Compound & Space group & System & Method & Result \\
\hline
Ca2HgGe & I4/mmm & - & r²SCAN & highest Gamma-point phonon wavenumber of the calculated cell 215.2 cm⁻¹ \\
stannite Zn2CuInS4 & - & - & r²SCAN & highest Gamma-point phonon wavenumber of the calculated cell 336.6 cm⁻¹ \\
Cs2ScBiTe4 & P2/m & - & r²SCAN & highest Gamma-point phonon wavenumber of the calculated cell 195.7 cm⁻¹ \\
TaIrCoAl & R3m & -2% (110) biaxial strain & MACE-MPA-0 (machine-learned potential) & highest Gamma-point phonon wavenumber of the calculated cell 315.4 cm⁻¹; strain energy 12.87 meV/atom; ⟨σ_∥⟩ (tension positive) -7.663 GPa \\